When migration of the Pd interstitial in cubic Sc₂O₃ [Ia3̄, no. 206] (path: the lowest for long-range travel, charge 0) is calculated with PBEsol (remark: a rival form or path lies close; not checked against measurements), the migration volume (positive if pressure raises the barrier) is 4.0 Å³, the slope of the migration barrier with tensile biaxial strain in the (001) plane (minimum over orientations) is -71 meV/%, the slope of the migration barrier with tensile biaxial strain in the (001) plane (maximum over orientations) is -22 meV/%, the slope of the migration barrier with tensile strain under uniaxial stress along [110] (minimum over orientations) is -122 meV/% and the slope of the migration barrier with tensile strain under uniaxial stress along [110] (maximum over orientations) is 68 meV/%.

We ran r2SCAN on F migration by the vacancy mechanism in ZrSiO4 [I41/amd] (path: the lowest for long-range travel, on O's site, paired with a vacancy of O, charge +1) (remark: a rival form or path lies close; not checked against measurements) and found that its migration volume (positive if pressure raises the barrier) is 1.4 Å³, its slope of the migration barrier with tensile biaxial strain in the (001) plane is -32 meV/%, its slope of the migration barrier with tensile strain under uniaxial stress along [100] (minimum over orientations) is -80 meV/% and its slope of the migration barrier with tensile strain under uniaxial stress along [100] (maximum over orientations) is 49 meV/%.